Simulation summary

DFT-r2SCAN predicts that O vacancy near the amorphous Y2O3/amorphous SiO2 interface (0.7 Å into the amorphous Y2O3 from interface 1, total charge 0, reaction: the O vacancy + H2 → 2 H on its cations) (remark: one path at one site in one model; the H2 is bound to the site; not checked against measurements) has an apparent activation energy relative to the separated neutral site and gas-phase H2 of 0.82 eV and an energy of the final state with respect to the neutral site plus free H2 of -0.44 eV.